First-principles data

Compound	System	Theory	Remark	Result
a-SiO₂ (1.4 free OH nm⁻²)	etch step (*O)3Si(OH) + HF(g) + NH3(g) → (*O)3SiF + H2O(g) + NH3(g) (HF replacing OH, with NH3 as the proton's relay), at the Si that starts bonded to O at 1.62, O at 1.63, O at 1.65 and O at 1.66 Å, whose 1.62 Å bond breaks, 1.45 nm² cell	r2SCAN+rVV10	this method missed its lab check on barriers; a lower path may exist; one patch of a glass that a learned potential made; one site of one small amorphous model; the surface is metastable, as it has a lower form	forward barrier from the adsorbed state 0.65 eV; transition-state energy relative to the separated reactants -0.86 eV; reverse activation energy from an intermediate 0.51 eV; effective activation energy E_a,eff (largest rise from any state to any subsequent state, desorption included) 1.12 eV
Ge(100)-(2×1):H,SH in which every dimer carries one SH and one H and every SH sits on the same side of the row	etch step (*Ge)2(*GeH)Ge(SH) + HF(g) → (*Ge)2GeF(SH) + *GeH2 (HF breaking the Ge-Ge dimer bond), at a site where one Ge atom starts bonded to S at 2.26, Ge at 2.45, Ge at 2.46, Ge at 2.50 Å, 1.28 nm² cell	r2SCAN+rVV10	this method missed its lab check on barriers	activation energy E_a, referenced to the adsorbed state 1.59 eV; transition-state energy relative to the separated reactants 1.08 eV; transition-state energy relative to the final state, E_TS − E_FS 1.50 eV
amorphous Si₃N₄ with NH₂ and NH surface densities of 4.3 and 4.3 nm⁻²	etch step (*N)2(*NH)Si(NH2) + HF(g) → (*N)2SiF(NH2)···*NH2 (HF adding across the Si-N back bond (to *NH), with a neighbouring group of the surface as the proton's relay), at the Si that starts bonded to N at 1.71, N at 1.71, N at 1.81 and N at 1.85 Å, 1.16 nm² cell	HSE06-D3(BJ)//r2SCAN+rVV10	r2SCAN+rVV10 missed its lab check on barriers; a higher saddle may lie on the way; its edge-sharing tetrahedra may be unusually reactive; one patch of a glass that a learned potential made; one site of one small amorphous model; the saddle covers only a later part of the step; the surface is metastable, as it has a lower form	forward barrier from the adsorbed state 1.67 eV